Calculated properties

When Ag in place of one Si atom in the top plane of the Si/Ti-terminated C54-TiSi2(131) surface (axes a < b < c) is calculated with rev-vdW-DF2, the height of Ag relative to the top atomic plane of the clean surface is 0.55 angstrom, the Ag displacement from the ideal lattice site is 0.55 angstrom, the minimum Ag–Si interatomic distance is 2.75 angstrom, the minimum Ag–Ti interatomic distance is 2.76 angstrom, the Bader charge of the silver atom is -0.52 e and the greatest distance moved by a host atom is 0.11 angstrom.
We ran rev-vdW-DF2 on Ag in place of one Si atom 3.4 Å below the Si/Ti-terminated TiSi(210) surface (axes b < c < a) and found that its height of Ag relative to the top atomic plane of the clean surface is -3.31 angstrom, its Ag displacement from the ideal lattice site is 0.05 angstrom, its minimum Ag–Si interatomic distance is 2.42 angstrom, its minimum Ag–Ti interatomic distance is 2.64 angstrom, its Bader charge of the silver atom is -1.28 e and its greatest distance moved by a host atom is 0.16 angstrom.